r²SCAN predicts that tetragonal BeZn<sub>4</sub>Se<sub>5</sub> (space group #82) has a formation energy from the elements of -0.9 eV per atom.

r²SCAN gives Sc3Ag3ReSe8 (space group R-3m) a formation energy from the elements of -1.0 eV per atom.